Within r2SCAN+rVV10, the band of the bend of OH bonded to Si (the highest in wavenumber of 3 such; one mode per cell) at the reacting site before the step O-H* + SiMe3(OMe) → O-SiMe2(OMe)* + CH4 on a-SiO2 (4.1 OH/nm²) (lateral cell size 1.5 nm²) (remark: such values missed their lab check in r2SCAN+rVV10; one small patch, and a learned potential made the glass) is found to have a harmonic wavenumber of 1080 cm-1 and a harmonic wavenumber with D in place of H of 830 cm-1.
Within r2SCAN+rVV10, the band of the O-H stretch of hydrogen-bonded OH bonded to two Al (2 modes per cell) at the reacting site before the step O-H* + HfBr4 → O-HfBr3* + HBr on hydroxyl-covered (0001) face of alpha-Al2O3 with 15.3 bridged OH groups/nm² (lateral cell size 1.4 nm²) (remark: such values missed their lab check in r2SCAN+rVV10) is found to have a harmonic wavenumber (intensity-weighted mean) of 3583 cm-1 and a harmonic wavenumber with D in place of H of 2608 cm-1.
Within RPBE at r2SCAN's lattice, Sc on Si's site next to interstitial O in 4H-SiC (P63mc) (4H polytype, charge +1, C1 but nearly Cs symmetry, local vibrational mode: the highest of 2, mainly a stretch of C-O) (remark: the ground state's spin is unsure) is found to have a harmonic wavenumber of 1175 cm-1.
The band of the antisymmetric Si-C stretch of CH3 bonded to Si (mixed with the rock of CH3 bonded to Si; 2 modes per cell) at the reacting site after the step O-H* + SiMe3(NMe2) → O-SiMe3* + HNMe2 on AlN(10-10) with OH and H coadsorbed one per site on all first-layer Al and N atoms respectively (lateral cell size 0.9 nm²) was studied in DFT (PBEsol) (remark: the product may have lower forms), where its harmonic wavenumber (intensity-weighted mean) equals 656 cm-1.
Within r2SCAN+rVV10, the band of the antisymmetric N-C stretch of CH3 bonded to N (mixed with the rock of CH3 bonded to N; one mode per cell) at the reacting site before the step O-H* + O-SiMe2(NMe2)* → (O)2SiMe2* + HNMe2 (earlier: SiMe2(NMe2)2 binds at O-H and loses NMe2 as HNMe2) on amorphous InGaZnO4 with 6.9 OH per nm² (1.2 nm² cell) (remark: such values missed their lab check in r2SCAN+rVV10; one small patch, and a learned potential made the glass) is found to have a harmonic wavenumber of 1159 cm-1.
A S–B defect pair (S_Ge–B_Ge) in germanium-I (at the measured lattice, charge +1, C3v symmetry, local vibrational mode: the 2nd highest of 2) was studied in HSE06 hybrid DFT, where its harmonic wavenumber (64-site cell, one k-point) equals 333 cm-1.
Within r2SCAN+rVV10, the band of the N-H stretch of NH bonded to two Si (one mode per cell) at the reacting site after the step N-H* + HfBr4 → N-HfBr3* + HBr on β-Si3N4(0001) functionalized with NH2 at 6.0/nm² and NH at 6.0/nm² (lateral cell size 1.5 nm²) (remark: such values missed their lab check in r2SCAN+rVV10; the product may have lower forms) is found to have a harmonic wavenumber of 3519 cm-1, an anharmonic wavenumber (Morse estimate) of 3359 cm-1 and a harmonic wavenumber with D in place of H of 2571 cm-1.
A Be–Be defect pair (Be_Ga–Be_Ga) in hexagonal gallium nitride (charge -1, Cs symmetry, local vibrational mode: the 9th highest of 9, in a phonon gap) was studied in r2SCAN meta-GGA (remark: its lab check passed, but had no case like this), where its harmonic wavenumber equals 429 cm-1.